Within r2SCAN, the (11-20) surface of In2Bi (P-6m2) (13.6 Å film) (remark: doubtful: it includes the strain energy of another functional's geometry) is found to have a surface energy γ of 0.28 J/m².